First-principles data

amorphous Ta2O5 with 4.7 OH per nm², Zr atom (in C6H18N3Zr; bonded to 3 N, and to 2 O of the surface) of the adsorbed product of the step O-H* + Zr(NMe2)4 → O-Zr(NMe2)3* + HNMe2, coverage 0.79 per nm²; r²SCAN+rVV10 (remark: one small patch, and a learned potential made the glass; the surface is metastable, as it has a lower form; the product may have lower forms); shortest Zr-N bond distance: 2.04 Å; maximum bond distance r$_{max}$(Zr–N): 2.10 Å; length of the shortest bond from zirconium to surface oxygen: 1.99 Å; longest Zr–O bond length to the surface: 2.71 Å; height above the topmost non-hydrogen atom of the adsorbate-free surface: 0.5 Å